Calculated properties

We ran r2SCAN on a Na dopant on a Ca site ($\mathrm{Na_{Ca}}$) (14-fold site) in Ca$_{2}$PdAu$_{3}$In$_{2}$ (space group #156) (substituted fraction x = 1/8) and found that its unit-cell parameter a is 4.694 Å, its length of lattice vector c is 9.085 Å, its average distance from the dopant site to its 14 nearest neighbors is 3.235 Å and its ΔV$_{atom}$/V$_{atom}$ is -0.504 %.
When Sr$_{4}$Rh$_{2}$Au$_{2}$CN (space group #139) is calculated with SCAN, the theoretical band-gap energy is 0.00 eV.
We ran HSE06 on the (110) facet of MoO$_{2}$ (space group #225) (8.7 Å slab) and found that its EA is 2.89 eV.
When the (110) surface of BeGeN2 (space group I-42d) (5.9 Å film) is calculated with HSE12, the EA is 3.14 eV.
When the (100) facet of Ba$_{2}$InO$_{3}$F (space group #129) (8.3 Å slab) is calculated with PBEsol, the surface energy per unit area is 0.71 J m-2.
We ran r²SCAN+SOC on the (100) facet of TaMo (space group #129) (6.4 Å slab) (remark: doubtful) and found that its density of electronic states g(E) within roughly 0.2 eV on either side of the Fermi level is 0.995 states/eV per atom.
When a (010)-cut slab of Co$_{5}$Pt$_{6}$Cu (~11 Å thick ({110} of the parent tetragonal lattice), outermost Co replaced by Ni) is calculated with r2SCAN (remark: doubtful: the cell isn't fully relaxed), the density of electronic states g(E) within roughly 0.2 eV on either side of the Fermi level is 0.910 states/eV per atom, the spin polarisation of the electronic states near the Fermi level is -61.70 % and the maximum atom-resolved spin moment is 2.242 μB.
We ran r2SCAN on Y$_{6}$In$_{3}$O$_{2}$ (space group #139) and found that its density of electronic states g(E) within roughly 0.4 eV on either side of the Fermi level is 0.474 states/eV per atom.
We ran HSE06 on a neutral Si monovacancy ($\mathrm{V_{Si}}$) in Sr$_{2}$CuSi (space group #160) (28-atom supercell) and found that its density of electronic states g(E) within roughly 0.4 eV on either side of the Fermi level is 0.530 states/eV per atom.
When an Al dopant on a Ti site ($\mathrm{Al_{Ti}}$) in BaSrTiSe$_{4}$ (space group #11) (substituted fraction x = 1/4) is calculated with HSE06 (remark: doubtful), the ΔE$_{sub}$ is 2.04 eV.
When the (11-20) facet of Y$_{2}$SSeH$_{2}$ (space group #164) (7.5 Å slab) is calculated with WC, the EA is 3.20 eV.
We ran r²SCAN+SOC on a neutral As-on-Nb antisite defect ($\mathrm{As_{Nb}}$) (site 5 of 5) in TaNb$_{5}$As$_{2}$P$_{4}$ (space group #1) (48-atom supercell, elemental reference states) (remark: doubtful: it includes the strain energy of another functional's geometry) and found that its formation enthalpy is 4.49 eV.
When a neutral Ni monovacancy ($\mathrm{V_{Ni}}$) in NiCN$_{2}$ (space group #63) (32-atom supercell) is calculated with HSE06, the theoretical maximum gap around the Fermi energy is 1.859 eV, the theoretical HOMO-LUMO energy gap ΔE$_{HL}$ is 0.000 eV and the maximum atom-resolved spin moment is 1.593 μB.
We ran MN12-SX on La$_{2}$H$_{2}$Cl$_{3}$I (space group #156) and found that its theoretical maximum gap around the Fermi energy is 4.441 eV and its theoretical HOMO-LUMO energy gap ΔE$_{HL}$ is 4.441 eV.
When an Ir dopant on a Sc site ($\mathrm{Ir_{Sc}}$) (site 1 of 2) in Y$_{3}$ScO$_{6}$ (space group #148) (substituted fraction x = 1/4) is calculated with r2SCAN, the ΔE$_{sub}$ is 8.01 eV.
When SrMgCu$_{2}$Zn$_{2}$ (space group #164) is calculated with r2SCAN, the formation enthalpy is -0.17 eV/atom.
When Ag4TeSeS6 (space group P1) is calculated with r2SCAN, the average electron effective mass is 0.54 m_e.
When Y2IrNi (space group P4/mmm) is calculated with r2SCAN, the unit-cell parameter a is 4.793 Å and the length of lattice vector c is 3.414 Å.
When a neutral Si monovacancy ($\mathrm{V_{Si}}$) (site 2 of 7) in Sn$_{4}$GeSi$_{7}$ (space group #8) (36-atom supercell) is calculated with MS-B86bl, the density of electronic states g(E) within roughly 0.4 eV on either side of the Fermi level is 0.157 states/eV per atom.
When Zn substituting for Sn in L12 Pd3Sn (space group Pm-3m) (1 in 8) is calculated with HSE06 (remark: doubtful), the ΔE$_{sub}$ is 0.88 eV.
When the (11-20) facet of BaPdP (space group #194) (6.2 Å slab) is calculated with r2SCAN, the surface energy per unit area is 0.88 J m-2.
We ran LDA on a neutral Nb monovacancy ($\mathrm{V_{Nb}}$) in ZrNbCo$_{4}$ (space group #216) (24-atom supercell, elemental reference states) (remark: doubtful: it includes the strain energy of another functional's geometry) and found that its formation enthalpy is 1.97 eV.
We ran r²SCAN+D3(BJ) on a sheet of Zr2TaSnSe8 (space group Pm) (1 layer) and found that its average distance from each atom to its closest neighbor is 2.639 Å, its out-of-plane distance between the outermost atoms is 3.223 Å, its unit-cell parameter a is 3.715 Å and its unit-cell edge length b is 13.21 Å.
When a neutral Sn-on-Li antisite defect ($\mathrm{Sn_{Li}}$) (site 1 of 2) in Li$_{2}$CoSnS$_{4}$ (space group #7) (32-atom supercell) is calculated with LDA, the total magnetic moment per cell is 11 μB and the maximum atom-resolved spin moment is 2.188 μB.
When an Ag dopant on a Zr site ($\mathrm{Ag_{Zr}}$) in ZrS (space group #129) (substituted fraction x = 1/16) is calculated with r2SCAN, the density of electronic states g(E) within roughly 0.4 eV on either side of the Fermi level is 0.512 states/eV per atom.
When a neutral Nb vacancy (site 3 of 3) in TaNb2C3 (space group C2/m) (36-atom cell) is calculated with MS1, the density of electronic states g(E) within roughly 0.4 eV on either side of the Fermi level is 0.283 states/eV per atom.
When the (11-20) facet of SrMgPd$_{2}$ (space group #166) (9.0 Å slab) is calculated with PBEsol, the surface energy per unit area is 0.96 J m-2.
We ran MACE-MPA-0 (machine-learned potential) on a neutral H vacancy in H2Pb3O3I2 (space group P-1) (40-atom cell, from the pure elements) and found that its formation enthalpy is 1.15 eV.
When a neutral Fe-on-I antisite defect ($\mathrm{Fe_{I}}$) in K$_{2}$FeO$_{6}$I (space group #225) (40-atom supercell, elemental reference states) is calculated with rMS-RPBEl (remark: not the ground state; doubtful: it includes the strain energy of another functional's geometry), the formation enthalpy is -0.58 eV.
When BaCuAuP$_{4}$ (space group #43) is calculated with PBEsol+U (remark: doubtful: it includes the strain energy of another functional's geometry), the energy of mixing ΔE$_{mix}$ (reference states: BaAu$_{2}$P$_{4}$ and BaCu$_{2}$P$_{4}$, both in space group Fddd) is -2.780 meV/atom.
When the (100) surface of MgTl2SiTe4 (space group I-42m) (4.2 Å film) is calculated with PBEsol, the EA is 4.22 eV.
When a neutral Se-on-W antisite defect ($\mathrm{Se_{W}}$) (next to 4 S and 2 Se) in NbW$_{3}$S$_{2}$Se$_{6}$ (space group #44) (24-atom supercell, elemental reference states) is calculated with HSE06+D3(BJ) (remark: doubtful: it includes the strain energy of another functional's geometry), the formation enthalpy is 4.09 eV.